When a surface O atom (bonded to Si, and to Ga of the adsorbate; 0.9 Å below the adsorbate-free surface's top heavy atom) beside reacted GaMe3 (split into C2H6Ga (on O) and CH3 (on Si)) on dehydrated amorphous SiO2 with strained, exposed Si sites and 1.4 free OH/nm² (θ = 0.69 nm⁻²) is calculated with r²SCAN ΔSCF on r²SCAN+rVV10 geometries (remark: its lab check passed, but had no case like this; one small patch, and a learned potential made the glass; the surface is metastable, as it has a lower form; other products may be lower), the O 1s core-level binding energy (CLBE, from the surface's pre-adsorption vacuum level, aligned to one measured peak) is 536.63 eV, the O 1s BE shift from the substrate signal is -1.54 eV, the O 1s initial-state shift vs. the substrate line is -1.05 eV and the ΔBE_final(O 1s) vs. substrate peak is -0.49 eV.